ordered Mg0.75Hg0.25Te in P-43m, magnesium-site vacancy (VMg), in the growth that favours it most by r²SCAN+rVV10 with HSE06 band edges (remark: further charges may be stable) → formation energy with Fermi level at valence band top (charge +4) 1.50 eV, formation energy with Fermi level at valence band top (charge +2) 1.09 eV, formation energy with Fermi level at valence band top (charge 0) 1.92 eV, formation energy with Fermi level at valence band top (charge -1) 2.64 eV, formation energy with Fermi level at valence band top (charge -2) 3.72 eV
ordered Ga0.25Al0.75As in P-43m, (100) face, Ga (out of GaAl) termination above 2 As, from the bulk band edges by HSE → ionization potential 5.40 eV
In1 S1 Sb1 in C2/m, (40-1) face, Sb termination above In, from the bulk band edges by HSE → ionization potential 5.35 eV
lithium iodate in Pna21, (110) face, LiO termination above Li, from the bulk band edges by r²SCAN → electron affinity 2.78 eV
Sn(S0.628O0.372)2 in P-3m1, random alloy by HSE (remark: The cell didn't keep the structure that is given, since its atoms lie 0.36 Å (rms) from their sites, so its values are those of a distorted form) → calculated band gap 2.75 eV
Ti3CrC2As2 in P3m1, (0001) surface, ending in As over Ti and, on the other side, ending in Cr over C by r²SCAN → mean surface energy 1.71 J/m², mean tensile surface stress averaged over directions 2.2 N/m
Hg3CdS4 in I-42m, Li on Cd's site, in the growth that favours it most by r²SCAN+rVV10 with HSE06 band edges → formation energy with Fermi level at valence band top (charge +1) 0.52 eV, formation energy with Fermi level at valence band top (charge -1) 0.89 eV
Ag1 Ba1 La1 Te3 in Cmcm, (010) face, Ba termination above 2 Te, from the bulk band edges by r²SCAN+rVV10 → ionization potential 3.43 eV
zircon scandium vanadate, fluorine atom occupying an oxygen lattice site (F_O) by r²SCAN with HSE06 band edges (remark: further charges may be stable) → emission width at 300 K (hole capture at charge 0) 0.71 eV
C10H8Br4CdN2 in P21/c, (11-2) face, HBr (out of HBr2) termination above N, from the bulk band edges by HSE → ionization potential 6.98 eV
tungsten dioxydichloride in Pmc21, selenium atom occupying a chlorine lattice site (SeCl) by HSE (remark: further charges may be stable) → transition level above valence band (+3/+2) 1.29 eV, transition level below conduction band (+3/+2) 1.90 eV, transition level above valence band (+2/+1) 1.30 eV, transition level below conduction band (+2/+1) 1.90 eV, transition level above valence band (+1/0) 2.21 eV, transition level below conduction band (+1/0) 0.98 eV
Ca2 Hf1 O4 in Pbam, vanadium atom occupying a hafnium lattice site by r²SCAN with HSE06 band edges → emission width at 300 K (electron capture at charge +1) 0.74 eV
zirconium nitride fluoride in P21/c, (100) face, F termination above Zr by r²SCAN → tensile surface stress averaged over directions -3.9 N/m
cubic yttrium(III) oxide, zirconium–fluorine complex (ZrY–FO) by r²SCAN → lowest energy found relative to the nearest pair (charge +2, 4.0 Å apart) -0.14 eV, lowest energy found relative to the nearest pair (charge +2, 4.22 Å apart) -0.16 eV, lowest energy found relative to the nearest pair (charge +2, 4.47 Å apart) -0.18 eV, lowest energy found relative to the nearest pair (charge +2, 4.49 Å apart) -0.18 eV, lowest energy found relative to the nearest pair (charge +2, 4.5 Å apart) -0.15 eV, lowest energy found relative to the nearest pair (charge +2, 4.51 Å apart) -0.15 eV
O1 Se1 Zn2 in I-42d, (110) face, Zn termination above OSe by r²SCAN → outer atoms move out from slab middle (Zn) -0.46 Å
Ba1 Bi1 F1 Mn1 in P4/nmm, (100) face, Ba1 Bi1 F1 Mn1 termination above Ba1 Bi1 F1 Mn1, from the bulk band edges by r²SCAN+rVV10 → ionization potential 3.46 eV